DFT results

Compound & Space group & System & Method & Remark & Result \\
\hline
Rb6AsBi & P-6m2 & - & MACE-MPA-0 (machine-learned potential) & - & volume 48.5 Å³/atom \\
Zr2RuGe2 & P4/mbm & (100) surface, 12.9 Å film & r²SCAN & - & mean distance to the nearest neighbour 2.615 Å; distance between the film's outermost nuclei 12.13 Å; shortest distance between two atoms 2.495 Å \\
Sc4AgCu2Ga & R-3m & (10-10) surface, 4.0 Å film & HSE06 & - & calculated band gap 0.00 eV \\
Cs4RuO4 & - & (010) film, about 13 Å thick (on the ordered crystal's own axes) & HISS & - & largest spin moment on one atom 1.208 μB \\
Ti2GeN & P6_3/mmc & Bi_Ti, 25% Bi & r²SCAN & - & density of states within about 0.4 eV of the Fermi level 0.476 states/eV per atom \\
Si3Ge2Sn & Cm & (010) surface, 6.0 Å film, hydrogen-capped & HSE06 & - & distance between the film's outermost nuclei other than H 4.149 Å; shortest distance between two atoms other than H 2.345 Å \\
AuCu5Sn6(11-20) surface & R-3 & 3.6 Å film & HSE06 & - & calculated band gap 0.00 eV \\
SrAl3Si & I4mm & Ge_Si, 1 in 5 & HSE06 & - & substitution energy -0.21 eV \\
TiNi4Cu3(100) surface & I4/mmm & 3.6 Å film & r²SCAN & - & surface energy 2.16 J/m2 \\
pyrite-type SiN2 & - & Co_Si, 1 in 16 & LDA & - & net spin moment of the cell 1 μB; largest spin moment on one atom 0.636 μB \\
FePtNi2 & P4/mmm & V_Fe^×, 32-atom cell & r²SCAN+rVV10 & - & density of states within about 0.4 eV of the Fermi level 0.547 states/eV per atom; spin polarisation near the Fermi level -51.16 %; net spin moment of the cell 38.76 μB; largest spin moment on one atom 3.388 μB \\
HfGeN2O & Cm & - & HSE06 & - & calculated widest gap near the Fermi level 3.565 eV; calculated gap between filled and empty levels 3.565 eV \\
Mg3Sc4Cu & P4/mmm & (110) surface, 6.9 Å film & PBEsol & - & work function 3.50 eV \\
ZrPtPd2 & Cmcm & - & PBEsol & - & formation energy -0.93 eV/atom \\
Ge6STe5 & P1 & Te_Ge^× (site 5 of 6), 24-atom cell, from the pure elements & WC & doubtful: it includes the strain energy of another functional's geometry & formation energy 0.97 eV \\
VRhSb & F-43m & Vac_Rh^×, 24-atom cell, from the pure elements & AM05 & doubtful: it includes the strain energy of another functional's geometry & formation energy 2.04 eV \\
TiIrZn2 & F-43m & - & PBEsol & without LO-TO splitting & highest zone-center phonon frequency 257 cm-1 \\
Hf4In2BN & P-3m1 & Al substituting for B, 1 in 4 & PBEsol & - & density of states within about 0.4 eV of the Fermi level 0.444 states/eV per atom \\
Mo10B4AsP & I422 & - & WC & - & density of states within about 0.4 eV of the Fermi level 0.683 states/eV per atom \\
Sc7SnGeTe2 & Cm & - & PET-OMat-S (machine-learned potential) & - & transverse speed of sound in a polycrystal 2.600 km/s; elastic Debye temperature 301.7 K \\
In2Te5(II) & - & two-dimensional crystal, 3 layers & r²SCAN+D3(BJ) & doubtful: the cells may differ in a second way, such as a distortion that only some of them made, so their differences needn't come from the stated change & cleavage energy 0.31 J/m2 \\
Ba3Mn2WO9 & P-3m1 & Li_i^×, 30-atom cell & r²SCAN & - & largest shift of a host atom 0.395 Å \\
Cd7ZnSeTe7 & R3m & - & r²SCAN & - & lattice constant a 4.558 Å; lattice constant c 89.56 Å \\
ordered Mg0.5Cd0.5S & Cm & - & HSE06 & - & shortest distance between two atoms 2.444 Å \\
Mg3BN3 & P4/mmm & - & HISS & - & calculated band gap 1.93 eV \\
Y2VAsO8 & I-4m2 & - & PBEsol & - & bulk modulus 137 GPa \\
NiBiSe & P2_13 & Bi_Ni^×, 24-atom cell, from the pure elements & HSE06 & doubtful: it includes the strain energy of another functional's geometry & formation energy 2.14 eV \\
PdNi4In & F-43m & - & r²SCAN & - & density of states within about 0.4 eV of the Fermi level 1.083 states/eV per atom \\
ZrCrB(001) surface & P4/nmm & 13.4 Å film & r²SCAN & - & density of states within about 0.2 eV of the Fermi level 0.614 states/eV per atom \\
Na3BrI2 & I4/mmm & (110) surface, 15.7 Å film & r²SCAN-L & doubtful: it includes the strain energy of another functional's geometry & surface energy 0.13 J/m2 \\
Zr2TiNi(110) surface & P4mm & 6.5 Å film & r²SCAN & - & mean distance to the nearest neighbour 2.637 Å; distance between the film's outermost nuclei 4.560 Å; shortest distance between two atoms 2.432 Å \\
Cs2Tl3Cl5 & C2/m & - & HSE06 & - & shortest distance between two atoms 3.084 Å \\